Computed values

β-Si3N4 in P63/m, Ge on N's site, charge +2, spin 1/2, on the N site with 3 Si at a mean 1.73 Å, about C1 symmetry, nucleus: Si with 3 N at 1.68 to 1.70 Å and 1 Ge at 2.35 Å, 2.35 Å from the atom with the most spin / DFT-HSE06 (remark: this charge is never the stable one) / net spin on the atom (in its Voronoi cell) 0.153 electrons / net s spin on the atom (in its PAW sphere) 0.007 electrons / net p spin on the atom (in its PAW sphere) 0.043 electrons / net d spin on the atom (in its PAW sphere) 0.029 electrons
gaseous MoF5(NHMe), name: pentafluoro(methylamido)molybdenum / binary-encounter-Bethe (BEB) theory on Hartree-Fock orbitals with an ωB97M-V threshold (remark: not checked against measurements; Hartree-Fock's electronic state may differ from DFT's) / electron-impact ionization rate coefficient (Maxwellian electrons, kT = 2 eV) 6.1e-17 m³/s / electron-impact ionization rate coefficient (Maxwellian electrons, kT = 3 eV) 6.7e-16 m³/s / electron-impact ionization rate coefficient (Maxwellian electrons, kT = 5 eV) 6.4e-15 m³/s / electron-impact ionization rate coefficient (Maxwellian electrons, kT = 10 eV) 5e-14 m³/s
C in Fd-3m, no. 227, substitutional O dopant next to a substitutional O dopant, charge -2, atom: C with 3 C at 1.45 to 1.47 Å, 2.2 Å from the defect / r2SCAN ΔSCF (remark: such values missed their lab check) / core-level C 1s binding-energy shift (relative to the perfect crystal) -5.51 eV / initial-state part of the C 1s shift (relative to the perfect crystal) -5.15 eV / final-state (screening) part of the C 1s shift (relative to the perfect crystal) -0.36 eV
scandium at the Σ7 (21-30)[0001] symmetric tilt grain boundary in hcp ruthenium, one segregated atom for every 0.61 nm² of boundary / DFT-r2SCAN (remark: only its sign was checked against measurements; the host has moments that may be an artifact) / Rice-Wang change in the work of separation per solute atom (negative if embrittling) (solute left where the cleavage finds it) 0.17 eV / change in the work of separation per area (solute left where the cleavage finds it) 0.04 J/m²
InGaZnO4 in P2/m, no. 10, Sb substitutional on Ga, Ga and Zn ordered in rows, charge +1, spin 1/2, about Cs symmetry, nucleus: In with 6 O at 2.15 to 2.27 Å, 3.78 Å from the atom with the most spin / DD-PBE0 on HSE06 geometries (remark: this charge is never the stable one; the isotropic part lacks core polarization) / isotropic ¹¹⁵In hyperfine coupling a 65.7 MHz / axial ¹¹⁵In hyperfine coupling b (A∥ = a + 2b) 2.46 MHz
anatase TiO2 supercell of 8 formula units with 2 Ga and 1 Mo substituting for Ti, most stable arrangement identified, unstressed, Cm (No. 8), ideal anatase frame with a ≤ b, mechanically clamped monodomain at 0 K / DFT (LDA) (remark: the same calculation in r2SCAN+rVV10 missed its lab check) / mean static permittivity 31.8 / static permittivity along a 36.6 / static permittivity along b 37.0 / static permittivity along c 21.7
a free-standing (101) film of 8 cation layers cut from polar orthorhombic (Pca21) HfO2, polar axis c, with 1 × (O added as a peroxide) on each face per 36 Å² cell / one-shot HSE06 on r2SCAN+rVV10 orbitals and geometries (remark: not checked against measurements; it may have no barrier to the lower form; only metastable; the k-mesh can miss a band edge) / electron affinity (from the bulk band edge, polarization's positive face) 1.49 eV / electron affinity (from the bulk band edge, polarization's negative face) 3.64 eV
gaseous Al(CH2SiMe3)Cl, name: chloro(trimethylsilylmethyl)aluminium / ωB97M-V//ωB97X-D3(BJ) (remark: not checked against measurements) / adiabatic electron affinity 1.73 eV
bare (-111) surface of monoclinic ZrO2, F atom (in C4F4; bonded to C, and to Zr of the surface) of reacted hexafluorobutadiene (split into C4F4 (on O and Zr) and 2 × F (on Zr)), 0.75 nm⁻² coverage / HSE06 ΔSCF on r2SCAN+rVV10 geometries (remark: not checked against measurements; other products may be lower) / core-level F 1s binding-energy shift (relative to F bonded to C in gaseous C4F6, 1.31 Å from its heavy neighbour) -3.24 eV
gaseous Ta(SiH3)Cl4, name: tetrachloro(silyl)tantalum / ωB97X-D3(BJ) / Ta-Si distance 2.604 Å / shortest Ta-Cl distance (center to ligand) 2.263 Å / longest Ta-Cl distance (center to ligand) 2.299 Å / smallest Cl-Ta-Cl angle 93 degrees / largest Cl-Ta-Cl angle 159 degrees / smallest Cl-Ta-Si angle 79 degrees
Nb substituting for one Ni atom at a depth of 0.7 Å in Si-terminated NiSi2(111) / r2SCAN+rVV10 on rescaled rev-vdW-DF2 geometries (remark: the same calculation in rev-vdW-DF2 missed its lab check on pure metals; reference state: a whole plane shifted sideways, so it may depend on the slab's size) / segregation energy (from the like site 3.8 Å deep, negative if this site is favored) -1.30 eV
3.12 cat.% La + 3.12 cat.% Gd co-doped tetragonal Hf0.5Zr0.5O2 (P42/nmc) with compensating O vacancies on 1.56% of O sites, fully relaxed, single Hf15Zr15LaGdO63 SQS / r2SCAN+rVV10 (remark: the tetragonal cell is distorted, and is tetragonal only on average) / mean Bader charge of La 2.15 e / mean Bader charge of Hf 2.73 e / mean Bader charge of Zr 2.69 e / mean Bader charge of Gd 2.22 e / mean Bader charge of O -1.36 e